Computed values

[TASK] Zn_Hf near the a-HfO2/a-InGa3Zn2O8 interface, interface 1, depth 1.0 Å into a-HfO2, 5 oxygen neighbors (remark: one site in one model; a metastable level in HSE06; the glass itself may hold the carrier; not converged with the cell's size; the same calculation in HSE06 missed its lab check): E(-1/-2) − E_V, with E_V of amorphous InGa3Zn2O8 = 0.54 eV
[TASK] interstitial O near the interface of amorphous Al2O3 on amorphous InGa3Zn2O8, 2.4 Å into the amorphous Al2O3 from interface 1, bonded to 3 Al + 1 O at charge 0, bonded to 4 Al at charge -2 (remark: one site in one model; the same calculation in HSE06 missed its lab check): E(0/-2) − E_V, with E_V of amorphous InGa3Zn2O8 = 1.33 eV